| crystal | system | theory | remark | result |
|---|---|---|---|---|
| SiHCl3 adsorbed on bare rutile TiO2(110) | coverage 0.87 per nm², intact | r2SCAN+rVV10 | at best metastable, as a reacted form is lower in r2SCAN+rVV10 | net Bader charge on the adsorbate 0.06 e; vacuum level shift on adsorption -0.49 eV |
| ligand redistribution NbH3Cl2(g) + AlH3(g) → NbH4Cl(g) + AlH2Cl(g) | - | PBE0-D3(BJ)//ωB97X-D3(BJ) | not checked against measurements | reaction enthalpy at 298 K 49.2 kJ/mol |